formula  symmetry  method  plasma energy ħω_p [eV]  rms Fermi velocity ⟨v_F²⟩^(1/2) [×10⁵ m/s]  ρ_0 × λ [×10⁻¹⁶ Ω m²]  minimum plasma energy ħω_p [eV]  maximum Drude plasma frequency [eV]  ρλ product along the best axis [×10⁻¹⁶ Ω m²]
Ca2PdSn8  P4/mmm, tetragonal  DFT (r2SCAN)  4.39  6.87  19.0  4.26  4.63  17.0
GeNbY  I4/mmm, tetragonal  DFT (r2SCAN)  3.47  4.01  17.9  1.81  4.06  13.5